DFT results

Q: What does RPBE + dilute-defect thermodynamics give for Ru2Al3 (I4/mmm) (0.2 at.% excess Ru) (remark: the same calculation in r2SCAN missed its lab check on diffusion in compounds; a lower path may exist; uses lower magnetic states in which it wasn't relaxed)?
A: The basal-plane apparent activation energy for diffusion by the Ru interstitial mechanism at 300 °C, formation plus migration is 4.93 eV.